Calculated properties

Compound; Symmetry; System; Theory; μ(Ru) at the transition state [Bohr magnetons]; Transition-state relaxation volume [Å3]; d_min(Ru-Ti) at the TS [Å]
Ti (titanium); #194; vacancy-assisted ruthenium migration, occupying the Ti lattice site, associated with a missing Ti atom; r2SCAN meta-GGA; 0; -13.4; 2.28